Relaxed structures from a DFT study of these cases:
- MoCl5 adsorbed on a full inhibitor layer of pinacolborane (bound by HBpin → BC6H12O2* + ½ H2; 2.6 per nm²) on bare Mo(110)
- the reaction MoCl5 → MoCl4* + Cl* at a full inhibitor layer of pinacolborane (bound by HBpin → BC6H12O2* + ½ H2; 2.6 per nm²) on bare Mo(110)
- the reaction [C6H12BO2]* + MoCl5 → Cl* + [C6H12BO2]MoCl4* at a full inhibitor layer of pinacolborane (bound by HBpin → BC6H12O2* + ½ H2; 2.6 per nm²) on bare Mo(110)
- MoCl5 adsorbed on a full inhibitor layer of pinacolborane (bound by HBpin → BC6H12O2* + ½ H2; 2.6 per nm²), less one molecule per cell, on bare Mo(110)
- the reaction MoCl5 → MoCl4* + Cl* at a full inhibitor layer of pinacolborane (bound by HBpin → BC6H12O2* + ½ H2; 2.6 per nm²), less one molecule per cell, on bare Mo(110)

They can include metastable forms and reference structures, such as a clean host or a free molecule. Learned potentials proposed many of the starting structures, and made any amorphous part.

A slab (B3C18Cl5H36Mo89O6, net moment 0.4 μB), relaxed in r2SCAN+rVV10 with the first 44 atoms held:
157
Lattice="12.9631 0 0 -6.1003 11.8623 0 0 0 25" pbc="T T F"
Mo 6.482 0 6
Mo 9.15 0.539 6
Mo 11.819 1.078 6
Mo 1.525 1.618 6
Mo 4.194 2.157 6
Mo 6.863 2.696 6
Mo 9.532 3.235 6
Mo -0.762 3.774 6
Mo 1.906 4.314 6
Mo 4.575 4.853 6
Mo 7.244 5.392 6
Mo -3.05 5.931 6
Mo -0.381 6.47 6
Mo 2.288 7.01 6
Mo 4.957 7.549 6
Mo 7.625 8.088 6
Mo -2.669 8.627 6
Mo 0 9.166 6
Mo 2.669 9.706 6
Mo 5.338 10.245 6
Mo -4.957 10.784 6
Mo -2.288 11.323 6
Mo 0 0 8.223
Mo 2.669 0.539 8.223
Mo 5.338 1.078 8.223
Mo 8.007 1.618 8.223
Mo 10.676 2.157 8.223
Mo 0.381 2.696 8.223
Mo 3.05 3.235 8.223
Mo 5.719 3.774 8.223
Mo 8.388 4.314 8.223
Mo -1.906 4.853 8.223
Mo 0.763 5.392 8.223
Mo 3.431 5.931 8.223
Mo 6.1 6.47 8.223
Mo 8.769 7.01 8.223
Mo -1.525 7.549 8.223
Mo 1.144 8.088 8.223
Mo 3.813 8.627 8.223
Mo 6.482 9.166 8.223
Mo -3.813 9.706 8.223
Mo -1.144 10.245 8.223
Mo 1.525 10.784 8.223
Mo 4.194 11.323 8.223
Mo 4.169 2.184 10.433
Mo -0.747 3.767 10.439
Mo 1.891 4.313 10.444
Mo 4.95 7.532 10.436
Mo 7.641 8.082 10.426
Mo 5.328 10.266 10.449
Mo 0.396 11.84 10.439
Mo 9.131 0.542 10.456
Mo 11.807 1.088 10.453
Mo 1.517 1.614 10.474
Mo 6.871 2.7 10.488
Mo 9.528 3.238 10.479
Mo 4.581 4.854 10.47
Mo 7.254 5.392 10.492
Mo -3.041 5.915 10.462
Mo -0.383 6.47 10.452
Mo 2.284 7.01 10.451
Mo -2.646 8.642 10.453
Mo 0 9.172 10.476
Mo 2.681 9.697 10.458
Mo -4.956 10.787 10.463
Mo -2.284 11.333 10.502
Mo 10.664 2.121 12.538
Mo 6.429 9.16 12.545
Mo 5.362 1.124 12.627
Mo 8.005 1.642 12.646
Mo 0.406 2.727 12.588
Mo 3.036 3.206 12.618
Mo -1.866 4.876 12.6
Mo 0.749 5.399 12.58
Mo 3.443 5.974 12.569
Mo 6.085 6.441 12.639
Mo 8.758 7.107 12.65
Mo -1.546 7.541 12.629
Mo 1.131 8.042 12.57
Mo 3.766 8.581 12.606
Mo 1.506 10.82 12.615
Mo 4.158 11.318 12.614
Mo -0.005 0.049 12.659
Mo 2.756 0.594 12.689
Mo 5.759 3.858 12.698
Mo 8.382 4.255 12.68
Mo -3.855 9.703 12.652
Mo -1.1 10.181 12.693
B -2.663 6.369 14.379
B 6.465 0.46 14.475
B 4.332 1.901 14.498
O 4.354 3.383 14.46
O 9.917 4.967 14.533
O 0.301 10.864 14.593
Cl 7.286 7.3 14.721
Cl 4.857 9.644 14.661
Mo 7.415 10.046 14.714
Cl -3.212 10.844 14.745
Cl -0.071 0.494 15.101
H 2.475 5.083 15.323
H 4.01 5.988 15.329
H 10.427 2.486 15.417
H -1.023 3.411 15.393
H 2.361 9.345 15.399
H 3.136 11.584 15.378
H 1.671 2.92 15.464
H 0.869 8.395 15.541
H 6.124 4.832 15.608
O -2.319 6.876 15.605
O 6.964 0.957 15.663
H -0.123 5.39 15.668
O 3.982 1.562 15.79
C 3.434 5.201 15.834
C 10.995 3.276 15.922
H 8.33 3.483 15.931
C 4.225 3.918 15.861
C 10.172 4.541 15.955
C 1.45 9.214 15.98
C 0.606 10.464 16.012
H -1.234 9.376 16.157
H 6.202 3.211 16.325
C 5.645 4.148 16.312
C 2.84 11.718 16.42
C 2.02 2.769 16.491
C 8.801 4.272 16.523
H 8.176 5.163 16.485
C 1.328 11.755 16.542
C 3.535 2.712 16.558
C -0.552 5.648 16.641
C -2.064 5.806 16.555
C -0.721 10.184 16.682
H -1.364 11.063 16.694
H 9.343 0.812 16.757
H 1.614 1.823 16.847
H 11.209 2.93 16.936
H 3.243 5.541 16.855
H -0.123 6.6 16.958
H 1.726 8.925 16.998
H 3.287 10.925 17.021
H 1.636 3.577 17.114
Cl 7.403 9.587 17.096
H 5.671 4.604 17.304
H -0.277 4.882 17.367
H 8.868 3.932 17.559
H -0.551 9.862 17.712
H 9.291 6.532 17.817
C -2.621 6.258 17.893
C 7.039 0.257 17.963
C 3.976 2.519 17.997
H 5.964 0.371 18.072
H 5.052 2.383 18.073
H 7.52 1.2 18.228
H -2.071 7.141 18.22
H 3.48 1.636 18.404
H 3.688 3.382 18.602
H -2.502 5.478 18.649
H 1.286 11.354 18.66

A slab (B3C18Cl5H36Mo89O6, net moment 0.8 μB), relaxed in r2SCAN+rVV10 with the first 44 atoms held:
157
Lattice="12.9631 0 0 -6.1003 11.8623 0 0 0 25" pbc="T T F"
Mo 6.482 0 6
Mo 9.15 0.539 6
Mo 11.819 1.078 6
Mo 1.525 1.618 6
Mo 4.194 2.157 6
Mo 6.863 2.696 6
Mo 9.532 3.235 6
Mo -0.762 3.774 6
Mo 1.906 4.314 6
Mo 4.575 4.853 6
Mo 7.244 5.392 6
Mo -3.05 5.931 6
Mo -0.381 6.47 6
Mo 2.288 7.01 6
Mo 4.957 7.549 6
Mo 7.625 8.088 6
Mo -2.669 8.627 6
Mo 0 9.166 6
Mo 2.669 9.706 6
Mo 5.338 10.245 6
Mo -4.957 10.784 6
Mo -2.288 11.323 6
Mo 0 0 8.223
Mo 2.669 0.539 8.223
Mo 5.338 1.078 8.223
Mo 8.007 1.618 8.223
Mo 10.676 2.157 8.223
Mo 0.381 2.696 8.223
Mo 3.05 3.235 8.223
Mo 5.719 3.774 8.223
Mo 8.388 4.314 8.223
Mo -1.906 4.853 8.223
Mo 0.763 5.392 8.223
Mo 3.431 5.931 8.223
Mo 6.1 6.47 8.223
Mo 8.769 7.01 8.223
Mo -1.525 7.549 8.223
Mo 1.144 8.088 8.223
Mo 3.813 8.627 8.223
Mo 6.482 9.166 8.223
Mo -3.813 9.706 8.223
Mo -1.144 10.245 8.223
Mo 1.525 10.784 8.223
Mo 4.194 11.323 8.223
Mo 11.789 1.08 10.443
Mo 4.169 2.183 10.439
Mo 1.894 4.334 10.438
Mo 7.643 8.072 10.421
Mo -2.651 8.648 10.449
Mo 5.321 10.237 10.428
Mo 0.392 11.834 10.439
Mo 9.12 0.545 10.453
Mo 1.536 1.627 10.45
Mo 6.859 2.696 10.503
Mo 9.515 3.243 10.481
Mo -0.758 3.755 10.451
Mo 4.576 4.861 10.471
Mo 7.233 5.37 10.459
Mo 9.917 5.91 10.478
Mo -0.385 6.471 10.46
Mo 2.302 7.04 10.483
Mo 4.974 7.558 10.455
Mo -0.001 9.168 10.478
Mo 2.694 9.714 10.467
Mo -4.943 10.78 10.452
Mo -2.287 11.33 10.486
Mo 8.733 7.007 12.526
Mo -6.094 11.855 12.534
Mo 5.308 1.088 12.637
Mo 7.949 1.617 12.615
Mo 10.699 2.127 12.594
Mo 0.401 2.726 12.568
Mo 3.026 3.238 12.593
Mo -1.885 4.862 12.639
Mo 0.754 5.389 12.576
Mo 3.445 5.972 12.565
Mo 6.099 6.438 12.584
Mo 1.153 8.051 12.567
Mo 6.513 9.134 12.582
Mo -3.745 9.73 12.618
Mo 1.502 10.791 12.619
Mo 2.672 0.567 12.689
Mo 5.744 3.851 12.685
Mo 8.359 4.272 12.703
Mo -1.547 7.496 12.655
Mo -1.183 10.164 12.667
Mo 4.151 11.32 12.656
Mo 3.904 8.679 12.781
O 4.363 3.333 14.442
B -2.573 6.385 14.437
B 6.303 0.332 14.522
B 4.151 1.866 14.476
O 0.037 10.732 14.491
O 9.884 5.017 14.602
Cl 7.813 9.01 14.744
Cl 0.778 0.425 14.816
Cl 10.401 0.731 14.801
Mo 5.8 10.557 14.763
H 2.668 5.249 15.216
Cl 4.203 8.702 15.228
H 4.307 5.949 15.273
H 1.568 3.235 15.383
H -0.093 8.135 15.446
H -1.313 3.23 15.462
H -2.05 9.508 15.495
H 1.547 8.834 15.576
O 3.685 1.577 15.744
H 6.227 4.594 15.655
O -2.446 6.946 15.685
O 6.659 0.669 15.805
C 4.24 3.884 15.832
H -0.668 4.836 15.826
C 3.617 5.254 15.762
H 2.618 10.796 15.849
H 9.265 2.687 15.95
C -0.08 10.23 15.906
C 10.146 4.645 16.047
C 0.534 8.853 15.983
C -1.41 4.093 16.126
H 7.936 6.292 16.081
H -2.026 11.174 16.121
C -1.566 10.188 16.2
C 5.662 3.954 16.339
H 8.113 3.984 16.259
H 6.122 2.964 16.357
C 1.885 3.061 16.417
C 3.377 2.781 16.508
C 9.117 3.632 16.469
C -2.964 6.043 16.707
C 0.697 11.351 16.664
H 1.331 2.208 16.808
H 3.432 5.641 16.768
C 2.174 11.058 16.807
H 1.629 3.942 17.009
C 8.552 6.432 16.972
H 0.582 8.532 17.027
H -1.195 3.759 17.143
H 8.787 0.08 17.186
H 8.509 7.486 17.246
H -1.739 9.791 17.203
Cl 5.947 10.717 17.183
H 5.699 4.398 17.335
H 9.206 3.445 17.543
H 2.356 10.236 17.5
H -1.062 6.114 17.739
H 8.131 5.843 17.789
H 5.151 0.112 17.928
C 3.752 2.536 17.957
C -2.124 6.224 17.955
C 0.093 11.679 18.014
H 4.8 2.271 18.065
H 3.141 1.722 18.35
H -2.293 7.223 18.358
H 6.759 0.631 18.47
H 3.551 3.43 18.552
H -2.407 5.496 18.719
H 0.161 10.812 18.675

A slab (B3C18H36Mo88O6), relaxed in r2SCAN+rVV10 with the first 44 atoms held:
151
Lattice="12.9631 0 0 -6.1003 11.8623 0 0 0 27.5" pbc="T T F"
Mo 6.482 0 6
Mo 9.15 0.539 6
Mo 11.819 1.078 6
Mo 1.525 1.618 6
Mo 4.194 2.157 6
Mo 6.863 2.696 6
Mo 9.532 3.235 6
Mo -0.762 3.774 6
Mo 1.906 4.314 6
Mo 4.575 4.853 6
Mo 7.244 5.392 6
Mo -3.05 5.931 6
Mo -0.381 6.47 6
Mo 2.288 7.01 6
Mo 4.957 7.549 6
Mo 7.625 8.088 6
Mo -2.669 8.627 6
Mo 0 9.166 6
Mo 2.669 9.706 6
Mo 5.338 10.245 6
Mo -4.957 10.784 6
Mo -2.288 11.323 6
Mo 0 0 8.223
Mo 2.669 0.539 8.223
Mo 5.338 1.078 8.223
Mo 8.007 1.618 8.223
Mo 10.676 2.157 8.223
Mo 0.381 2.696 8.223
Mo 3.05 3.235 8.223
Mo 5.719 3.774 8.223
Mo 8.388 4.314 8.223
Mo -1.906 4.853 8.223
Mo 0.763 5.392 8.223
Mo 3.431 5.931 8.223
Mo 6.1 6.47 8.223
Mo 8.769 7.01 8.223
Mo -1.525 7.549 8.223
Mo 1.144 8.088 8.223
Mo 3.813 8.627 8.223
Mo 6.482 9.166 8.223
Mo -3.813 9.706 8.223
Mo -1.144 10.245 8.223
Mo 1.525 10.784 8.223
Mo 4.194 11.323 8.223
Mo 4.177 2.19 10.432
Mo -0.751 3.758 10.439
Mo 1.894 4.323 10.443
Mo 7.622 8.091 10.449
Mo -2.661 8.647 10.449
Mo 2.678 9.701 10.449
Mo 0.401 11.84 10.436
Mo 9.138 0.536 10.459
Mo 11.813 1.075 10.459
Mo 1.531 1.615 10.466
Mo 6.87 2.704 10.491
Mo 9.523 3.24 10.47
Mo 4.581 4.859 10.478
Mo 7.239 5.382 10.474
Mo 9.915 5.916 10.466
Mo -0.388 6.462 10.456
Mo 2.284 7.015 10.464
Mo 4.964 7.554 10.456
Mo -0.01 9.164 10.48
Mo 5.335 10.249 10.46
Mo -4.95 10.786 10.46
Mo -2.286 11.331 10.476
Mo 0.023 0 12.596
Mo 2.676 0.526 12.641
Mo 5.341 1.093 12.602
Mo 8.006 1.629 12.646
Mo 10.668 2.103 12.559
Mo 0.391 2.685 12.58
Mo 3.035 3.219 12.591
Mo -1.87 4.853 12.616
Mo 0.749 5.39 12.574
Mo 3.448 5.978 12.57
Mo 6.094 6.494 12.617
Mo 8.724 7.068 12.57
Mo 1.131 8.04 12.575
Mo 3.832 8.644 12.589
Mo 6.468 9.176 12.591
Mo -3.769 9.727 12.605
Mo 1.535 10.806 12.612
Mo 4.173 11.315 12.611
Mo 5.748 3.856 12.701
Mo 8.365 4.287 12.694
Mo -1.577 7.503 12.674
Mo -1.167 10.166 12.666
B 6.391 0.363 14.449
B 4.193 1.762 14.416
B -2.612 6.37 14.431
O 4.283 3.235 14.504
O 9.829 4.98 14.51
O 0.145 10.752 14.469
H 1.47 2.852 15.232
H 2.374 4.929 15.335
H 1.861 8.904 15.322
H 2.886 10.974 15.322
H -1.422 3.121 15.363
H 0.242 8.166 15.436
H 3.931 5.76 15.514
O 3.673 1.324 15.624
O 6.852 0.726 15.704
H 9.189 2.56 15.689
O -2.502 6.827 15.728
H -0.781 4.699 15.836
H -1.721 9.471 15.782
C 4.032 3.655 15.916
H 7.982 3.816 15.93
C 10.019 4.524 15.935
H 5.955 4.551 15.949
C 3.293 4.971 15.925
H 7.847 6.189 15.873
C 0.919 8.905 15.879
C 0.26 10.264 15.881
C -1.547 3.954 16.063
C 8.972 3.483 16.232
C 1.718 2.569 16.261
C 3.222 2.43 16.448
C -1.162 10.179 16.4
H -1.66 11.147 16.365
C 2.61 11.204 16.356
H 1.246 1.606 16.462
H 5.961 2.857 16.484
C 5.411 3.799 16.526
C 1.11 11.42 16.497
H 9.229 0.259 16.641
C 9.85 5.889 16.654
C 8.39 6.29 16.816
H 1.303 3.318 16.939
H 1.125 8.59 16.906
H 3.037 5.245 16.953
H 2.959 10.392 16.995
H -1.394 3.574 17.076
H 8.346 7.337 17.118
H 8.959 3.258 17.303
H -1.166 9.8 17.425
H 5.347 4.14 17.561
H 7.895 5.682 17.576
H -1.299 5.875 17.832
C 3.53 2.09 17.895
C 0.76 11.719 17.943
H 4.589 1.885 18.037
C -2.373 5.989 17.973
H 5.805 0.098 18.053
H 2.96 1.205 18.182
H 7.453 0.707 18.285
H -2.559 6.97 18.413
H 3.239 2.913 18.552
H 0.992 10.862 18.579
H 10.239 5.227 18.673

A slab (B3C18H36Mo88O6), relaxed in r2SCAN+rVV10 with the first 44 atoms held:
151
Lattice="12.9631 0 0 -6.1003 11.8623 0 0 0 27.5" pbc="T T F"
Mo 6.482 0 6
Mo 9.15 0.539 6
Mo 11.819 1.078 6
Mo 1.525 1.618 6
Mo 4.194 2.157 6
Mo 6.863 2.696 6
Mo 9.532 3.235 6
Mo -0.762 3.774 6
Mo 1.906 4.314 6
Mo 4.575 4.853 6
Mo 7.244 5.392 6
Mo -3.05 5.931 6
Mo -0.381 6.47 6
Mo 2.288 7.01 6
Mo 4.957 7.549 6
Mo 7.625 8.088 6
Mo -2.669 8.627 6
Mo 0 9.166 6
Mo 2.669 9.706 6
Mo 5.338 10.245 6
Mo -4.957 10.784 6
Mo -2.288 11.323 6
Mo 0 0 8.223
Mo 2.669 0.539 8.223
Mo 5.338 1.078 8.223
Mo 8.007 1.618 8.223
Mo 10.676 2.157 8.223
Mo 0.381 2.696 8.223
Mo 3.05 3.235 8.223
Mo 5.719 3.774 8.223
Mo 8.388 4.314 8.223
Mo -1.906 4.853 8.223
Mo 0.763 5.392 8.223
Mo 3.431 5.931 8.223
Mo 6.1 6.47 8.223
Mo 8.769 7.01 8.223
Mo -1.525 7.549 8.223
Mo 1.144 8.088 8.223
Mo 3.813 8.627 8.223
Mo 6.482 9.166 8.223
Mo -3.813 9.706 8.223
Mo -1.144 10.245 8.223
Mo 1.525 10.784 8.223
Mo 4.194 11.323 8.223
Mo 4.177 2.188 10.428
Mo -0.751 3.757 10.441
Mo 1.891 4.323 10.442
Mo 7.609 8.105 10.426
Mo 2.68 9.7 10.448
Mo 0.401 11.837 10.434
Mo 9.138 0.54 10.459
Mo 11.813 1.073 10.461
Mo 1.531 1.613 10.465
Mo 6.869 2.706 10.491
Mo 9.523 3.24 10.475
Mo 4.582 4.857 10.478
Mo 7.24 5.392 10.479
Mo 9.911 5.913 10.462
Mo -0.392 6.462 10.458
Mo 2.285 7.013 10.464
Mo 4.963 7.553 10.454
Mo -2.661 8.637 10.467
Mo -0.01 9.167 10.479
Mo 5.328 10.253 10.458
Mo -4.95 10.785 10.458
Mo -2.286 11.331 10.479
Mo 2.677 0.52 12.635
Mo 5.341 1.096 12.6
Mo 8.006 1.63 12.642
Mo 10.667 2.097 12.573
Mo 0.396 2.682 12.577
Mo 3.032 3.22 12.591
Mo -1.861 4.858 12.607
Mo 0.746 5.385 12.58
Mo 3.446 5.975 12.566
Mo 6.104 6.489 12.622
Mo 8.735 7.064 12.596
Mo 1.126 8.042 12.572
Mo 3.83 8.638 12.588
Mo 6.48 9.163 12.582
Mo -3.775 9.719 12.614
Mo 1.544 10.811 12.611
Mo 4.174 11.312 12.606
Mo -6.077 11.855 12.59
Mo 5.746 3.849 12.699
Mo 8.364 4.275 12.706
Mo -1.56 7.53 12.654
Mo -1.157 10.178 12.673
B 6.402 0.388 14.449
B 4.19 1.749 14.414
B -2.928 6.316 14.382
O 4.234 3.219 14.523
O 9.834 4.855 14.478
O 0.197 10.774 14.476
H 1.412 2.748 15.199
H 2.245 4.833 15.337
H 0.46 8.217 15.368
H 2.035 9.041 15.357
H 2.949 11.143 15.379
H 10.074 2.339 15.485
H -1.314 3.151 15.466
H -0.368 5.212 15.497
O 3.662 1.273 15.604
H 3.766 5.717 15.561
O -2.566 6.762 15.639
O 6.839 0.773 15.706
H 8.025 3.554 15.766
H -1.598 9.388 15.775
C 3.936 3.61 15.935
C 9.957 4.435 15.908
C 3.149 4.898 15.947
C 1.074 8.974 15.872
C 0.338 10.291 15.884
C 10.681 3.113 15.969
H 5.825 4.566 16.014
C 1.653 2.437 16.223
H 7.995 5.247 16.29
H 1.217 1.45 16.38
C 3.157 2.351 16.434
C 8.528 4.301 16.386
C -1.079 10.124 16.397
H -1.631 11.064 16.356
C 2.636 11.34 16.409
H 5.877 2.872 16.537
C -0.726 5.481 16.496
C -2.238 5.654 16.517
C 1.125 11.487 16.513
C 5.294 3.794 16.575
H 9.201 0.412 16.726
H -0.264 6.428 16.778
H 1.199 3.146 16.918
H 1.252 8.634 16.896
H 10.837 2.818 17.011
H 2.862 5.147 16.973
H 3.005 10.534 17.045
H -0.41 4.714 17.206
H 8.49 3.969 17.425
H -1.071 9.75 17.423
H 5.198 4.124 17.611
C 3.449 2.002 17.882
C -2.699 6.022 17.915
H 9.212 6.298 17.928
C 0.729 11.773 17.949
H 5.762 0.1 18.038
H 4.511 1.836 18.046
H 2.907 1.092 18.146
H 7.374 0.788 18.302
H -2.117 6.876 18.266
H 3.113 2.804 18.543
H -2.539 5.191 18.606
H 0.99 10.928 18.592

A slab (B3C18Cl5H36Mo89O6), relaxed in r2SCAN+rVV10 with the first 44 atoms held:
157
Lattice="12.9631 0 0 -6.1003 11.8623 0 0 0 25" pbc="T T F"
Mo 6.482 0 6
Mo 9.15 0.539 6
Mo 11.819 1.078 6
Mo 1.525 1.618 6
Mo 4.194 2.157 6
Mo 6.863 2.696 6
Mo 9.532 3.235 6
Mo -0.762 3.774 6
Mo 1.906 4.314 6
Mo 4.575 4.853 6
Mo 7.244 5.392 6
Mo -3.05 5.931 6
Mo -0.381 6.47 6
Mo 2.288 7.01 6
Mo 4.957 7.549 6
Mo 7.625 8.088 6
Mo -2.669 8.627 6
Mo 0 9.166 6
Mo 2.669 9.706 6
Mo 5.338 10.245 6
Mo -4.957 10.784 6
Mo -2.288 11.323 6
Mo 0 0 8.223
Mo 2.669 0.539 8.223
Mo 5.338 1.078 8.223
Mo 8.007 1.618 8.223
Mo 10.676 2.157 8.223
Mo 0.381 2.696 8.223
Mo 3.05 3.235 8.223
Mo 5.719 3.774 8.223
Mo 8.388 4.314 8.223
Mo -1.906 4.853 8.223
Mo 0.763 5.392 8.223
Mo 3.431 5.931 8.223
Mo 6.1 6.47 8.223
Mo 8.769 7.01 8.223
Mo -1.525 7.549 8.223
Mo 1.144 8.088 8.223
Mo 3.813 8.627 8.223
Mo 6.482 9.166 8.223
Mo -3.813 9.706 8.223
Mo -1.144 10.245 8.223
Mo 1.525 10.784 8.223
Mo 4.194 11.323 8.223
Mo 9.124 0.555 10.435
Mo 4.168 2.188 10.415
Mo -0.752 3.751 10.443
Mo 1.891 4.324 10.435
Mo -0.384 6.459 10.448
Mo 7.646 8.08 10.425
Mo -2.648 8.622 10.424
Mo 2.676 9.723 10.449
Mo 0.395 11.846 10.44
Mo 11.792 1.071 10.459
Mo 1.515 1.6 10.478
Mo 6.857 2.71 10.482
Mo 9.519 3.251 10.464
Mo 4.571 4.859 10.467
Mo 7.246 5.389 10.492
Mo -3.032 5.903 10.461
Mo 2.288 7.026 10.466
Mo 4.978 7.561 10.469
Mo -0.003 9.167 10.472
Mo 5.328 10.259 10.474
Mo -4.953 10.769 10.462
Mo -2.287 11.326 10.475
Mo 2.728 0.616 12.639
Mo 5.338 1.131 12.609
Mo 7.984 1.632 12.611
Mo 10.702 2.139 12.568
Mo 0.426 2.739 12.561
Mo 3.021 3.224 12.612
Mo -1.875 4.852 12.614
Mo 0.733 5.402 12.581
Mo 3.422 5.945 12.559
Mo 6.064 6.396 12.62
Mo 8.771 7.114 12.598
Mo -1.571 7.531 12.64
Mo 1.1 8.036 12.563
Mo -3.754 9.76 12.614
Mo -1.151 10.183 12.64
Mo 1.494 10.812 12.631
Mo 4.108 11.316 12.642
Mo 5.738 3.844 12.704
Mo 8.377 4.254 12.675
Mo 3.794 8.614 12.728
Mo 6.482 9.12 12.669
Mo 6.884 11.768 12.767
B -2.66 6.407 14.394
B 6.339 0.414 14.483
B 4.215 1.801 14.468
O 4.178 3.278 14.529
O 9.795 5.042 14.548
Cl 7.209 7.5 14.529
O 0.063 10.81 14.484
Cl 11.441 0.727 14.602
Mo 5.109 10.133 14.577
Cl -4.336 11.237 14.556
H 1.416 2.507 15.241
Cl 3.992 8.091 15.176
H 2.03 4.702 15.324
H 0.079 8.226 15.446
H 1.701 8.966 15.4
H 3.459 5.745 15.467
H 2.754 11.021 15.54
H -0.411 5.045 15.593
O -2.343 6.9 15.641
O 6.759 0.772 15.744
O 3.799 1.352 15.708
H 11.311 3.163 15.693
H -1.88 9.517 15.685
H 9.634 2.582 15.755
H 7.797 4.132 15.83
C 3.848 3.7 15.935
C 2.936 4.893 15.901
C 0.743 8.959 15.916
C 0.089 10.315 15.904
C 9.828 4.695 16.017
H 5.643 4.836 15.961
C 10.345 3.293 16.18
C 1.682 2.339 16.293
C -1.357 10.216 16.343
H -1.86 11.18 16.314
H 7.998 5.8 16.394
C 3.193 2.403 16.494
H 5.848 3.166 16.538
C 5.188 4.035 16.549
C 8.391 4.788 16.471
H 1.321 1.351 16.58
C -0.725 5.401 16.579
C -2.195 5.803 16.581
C 2.409 11.221 16.562
C 0.911 11.462 16.578
H -0.123 6.274 16.83
Cl 5.927 10.323 16.843
H 9.022 0.255 16.914
H 1.176 3.087 16.903
H 2.654 5.171 16.921
H 0.921 8.64 16.948
H 10.461 3.066 17.244
H 2.705 10.386 17.197
H -0.53 4.62 17.317
H -1.41 9.809 17.355
H 8.289 4.442 17.501
H 5.071 4.389 17.575
H 5.488 0.159 18.01
C 3.51 2.16 17.958
C -2.598 6.296 17.956
H 9.364 6.721 17.952
C 0.445 11.774 17.986
H 4.582 2.118 18.136
H 3.063 1.213 18.267
H -1.897 7.068 18.278
H 7.117 0.758 18.372
H 3.082 2.954 18.574
H 0.623 10.918 18.64
H -2.562 5.479 18.68
